Computed values

r2SCAN+rVV10 predicts that Pca2₁ ZrO2 with 6.25% Ge on the cation sites ((111) thin film, in-plane biaxial strain +1%, one Zr30Ge2O64 quasirandom supercell, homogeneous ferroelectric switching along the polar/spacer layer-exchange path) (remark: not checked against measurements) has a ferroelectric switching energy barrier of 13.2 meV per formula unit, an energy of the switched state referenced to the as-built state, dopants staying on the same sites of 0.0 meV per formula unit, a Ps along c (ΔP/2) of 40.2 μC cm⁻² and a Ps (⊥ film plane) of 23.2 μC cm⁻².